Computed values

PBE against the same mixture run on LuO₈P₂Tl [C2/m], compare: mixture finished: PBE energy relative to the mixture of competing phases = 27 meV per atom
PBE against the same mixture run on TiVC2 [I41/amd], compare: mixture finished: PBE energy relative to the mixture of competing phases = 42 meV per atom
PBE against the same mixture run on KO₃ [I4/mcm], compare: mixture finished: PBE energy relative to the mixture of competing phases = 12 meV per atom
PBE against the same mixture run on B₂LaRu₃ [P6/mmm], compare: mixture finished: PBE energy relative to the mixture of competing phases = 30 meV per atom
PBE against the same mixture run on VO [Pmmn], compare: mixture finished: PBE energy relative to the mixture of competing phases = 183 meV per atom
PBE against the same mixture run on Mg₃Se₂Te [R3m], compare: mixture finished: PBE energy relative to the mixture of competing phases = 9 meV per atom
PBE against the same mixture run on ThRu3Si2 [P6/mmm], compare: mixture finished: PBE energy relative to the mixture of competing phases = 46 meV per atom
PBE against the same mixture run on CaH₆O₆Si [R3], compare: mixture finished: PBE energy relative to the mixture of competing phases = 80 meV per atom